Calculated properties

gas-phase protolysis Sc(Me-amd)Cp2 + HCl → ScCp2Cl + HMe-amd, HMe-amd: N,N'-dimethylacetamidine, Me-amd: N,N'-dimethylacetamidinate
functional: PW6B95-D3(BJ)//ωB97X-D3(BJ)
remark: the same calculation in ωB97M-V missed its lab check on transition metals' reaction enthalpies
reaction enthalpy at 298 K: -20.1 kJ/mol

gas-phase conversion of MoCl2F4 to MoCl3F3 via protonolysis by HCl with release of HF
functional: CCSD(T)//ωB97X-D3(BJ)
remark: the same calculation in ωB97M-V missed its lab check on transition metals' reaction enthalpies
reaction enthalpy at 298 K: 16.0 kJ/mol

gas-phase silylation Pt(MeCp)(CH3)3 + Si2Cl6 → Pt(SiCl3)(MeCp)(CH3)2 + SiCl3CH3
functional: PBE0-D3(BJ)//ωB97X-D3(BJ)
remark: not checked against measurements
reaction enthalpy at 298 K: -170.1 kJ/mol

SiHCl(CH3)2 + Al(CH3)3 → SiH(CH3)3 + Al(CH3)2Cl (gas-phase ligand exchange)
functional: r2SCAN-D4//ωB97X-D3(BJ)
remark: not checked against measurements
reaction enthalpy at 298 K: -67.5 kJ/mol